Simulation summary

We ran HSE06 on oxygen-site nitrogen neighboring a lanthanum vacancy in A-lanthanum(III) oxide (lowest-energy configuration for each charge state) (remark: not checked against measurements) and found that its charge-state +1 relaxation volume, Fermi level pinned to the valence band edge is 4.6 Å³ and its relaxation volume in charge state +1 with the Fermi level at the conduction band minimum is 5.5 Å³.
We ran HISS + transition-state theory with a kT/h prefactor on an O vacancy near the interface of amorphous HfO2 on monolayer WSe2 (2.0 Å into the amorphous HfO2 from interface 1, total charge +2, reaction: H in the O vacancy + H on a nearby anion → the vacancy + H2) (remark: one path at one site in one model; an end point may not be fully relaxed; the reactants have a lower arrangement; not checked against measurements) and found that its base-10 logarithm of the zero-point-corrected forward rate in s⁻¹ at 125 °C is -0.1 and its base-10 logarithm of the zero-point-corrected forward rate in s⁻¹ at 400 °C is 5.5.
We ran r²SCAN on boron-site silicon neighboring hydrogen in an interstitial position in boron nitride (F-43m, #216) (net charge 0 e) (remark: such values missed their lab check) and found that its ΔE$_{B}$(N 1s) relative to the perfect crystal (initial state, mean of 3 atoms 1.7 Å from the defect centre) is -0.21 eV, its ΔE$_{B}$(N 1s) relative to the perfect crystal (initial state, mean of 3 atoms 2.3 Å from the defect centre) is -0.08 eV and its initial-state chemical shift of the nitrogen 1s binding energy for one atom 2.5 Å from the centre of the defect, referenced to the perfect lattice is 0.11 eV.
We ran optB88-vdW//r2SCAN+rVV10 on the reaction [C6H6N]* + Ru(PhEt)(Et-chd) → [C6H6N]Ru(PhEt)* + Et-chd (Ru(PhEt)(Et-chd) = (1-ethyl-1,4-cyclohexadiene)(ethylbenzene)ruthenium) at a full inhibitor layer of aniline (bound by aniline → C6H6N* + ½ H2; 4.5 per nm²), less one molecule per cell, on bare TiN(100) slab (surface cell area 1.78 nm²) (remark: not checked against measurements; from a constrained structure, not a true saddle; its electronic state is in doubt) and found that its E$_{TS}$ − E$_{IS}$, with the adsorbed state as initial state (IS) is 2.45 eV.
We ran r²SCAN on nitrogen substituting for oxygen in amorphous InGaZnO$_{4}$ with a low density of 5.24 g/cm³ (O site, originally CN = 3 with r(O–Zn) = 1.86, 1.89 Å and r(O–In) = 2.05 Å, E$_{C}$ − E$_{F}$ = 0, w.r.t. ½N$_{2}$ and ½O$_{2}$) (remark: a learned potential made the glass; not checked against measurements, and a related check on crystals missed; one site in one model) and found that its E$_{f}$ (q = +1) is 5.54 eV and its E$_{f}$ (q = -1) is 3.68 eV.
We ran r²SCAN on a V_O filled by one H in amorphous Ga-Zn-O, Ga:Zn = 1:5 (Ga–H–Zn bridge in charge state +1, Ga–H 1.61 Å, H–Zn 1.76 Å, min. H···O separation 2.78 Å) (remark: a learned potential made the glass; this method's wavenumbers just missed their lab check) and found that its highest harmonic vibrational frequency of H is 1736 cm⁻¹ and its Bader charge on H is -0.42 e.
When the model's 6 Ta atoms bonded to five N and two O in the electrode in a stack of amorphous HfO2 between TaN(001) electrodes with 4.8 more O per nm² is calculated with PBEsol on r2SCAN geometries (remark: atoms' shifts narrowly missed their lab check; one small model of the interface; the stack has a lower, rebuilt form), the mean initial-state Ta 4f binding energy shift relative to the electrode-interior average is 1.04 eV, the minimum initial-state Ta 4f core-level shift relative to the mean line inside the electrode is 0.74 eV and the maximum Ta 4f initial-state CLS with respect to the average line position in the electrode interior is 1.29 eV.
When RP-structured Ba$_{2}$ZrO$_{4}$ ((001) thin film, -2% in-plane biaxial strain, I4/mmm, ideal Ruddlesden-Popper setting with a ≤ b) is calculated with PBEsol (remark: the same calculation in r2SCAN+rVV10 missed its lab check; its symmetry isn't settled; r2SCAN+rVV10 missed a lab check of how strain shifts anatase's soft mode), the soft TO mode frequency for E ∥ a is 111 cm⁻¹, the soft-mode frequency ω$_{s}$ in the b direction is 111 cm⁻¹, the soft-mode frequency along the c axis is 149 cm⁻¹, the fractional soft-mode contribution to ε$_{ion}$ along a is 0.61, the fraction of the b-axis ionic permittivity due to the soft mode is 0.61 and the Δε$_{soft}$/ε$_{ion}$ along c is 0.52.